Within DFT-r2SCAN, monoclinic Sr₂AgMoO₆ (P2₁/c, monoclinic) is found to have a cell volume per atom of 13.5 Å³ per atom.